Within r2SCAN meta-GGA, the recoil ejection of HfF from the surface of initially clean m-HfO2(-111) carrying 0.8 added HF per nm² (whole HfF group kicked away from the surface along its normal, ligands shared with neighbours included, 6 Hf-O and 1 F-Hf surface bonds, Hf 1.71 Å below the topmost atom, 1.31 nm² slab cell at 0 K) (remark: not checked against measurements) is found to have a frozen-atom removal energy (to take neutral HfF far away with every atom frozen) of 22.57 eV.